First-principles data

| crystal | case | method | remark | result |
|---|---|---|---|---|
| regular silicon–nitrogen bond near the interface of Si3N4 on the polar faces of Al0.25Ga0.75N | 1.1 Å into the amorphous Si3N4 from interface 2, the N face, (000-1), of Al0.25Ga0.75N against Si3N4, total charge 0, reaction: among the atoms of Si-N + a free H atom, a step that forms N-H | r2SCAN | one path at one site in one model; an end point may not be fully relaxed; the start is hardly a minimum; not checked against measurements | relative energy of the initial state, neutral site plus free H atom as reference -0.38 eV |
| a regular Si-O bond near the interface of amorphous Al2O3 on amorphous SiO2 | 0.4 Å into the amorphous Al2O3 from interface 1, total charge 0, reaction: among the atoms of Si-O + a free H atom, a step that breaks Al-O, Al-O and Al-O and forms Al-O and O-H | RPBE | one path at one site in one model; not checked against measurements | relative energy of the initial state, neutral site plus free H atom as reference 0.16 eV; final-state total energy relative to the neutral site and atomic H in vacuum 0.99 eV |
| an O vacancy near the interface of amorphous La2O3 on amorphous SiO2 | 1.2 Å into the amorphous SiO2 from interface 1, total charge 0, reaction: Si-Si + a free H atom → Si• + H-Si, or a bridge of H | r2SCAN+rVV10 | one path at one site in one model; may include a change elsewhere in the stack; the start is hardly a minimum; not checked against measurements | relative energy of the initial state, neutral site plus free H atom as reference -0.18 eV |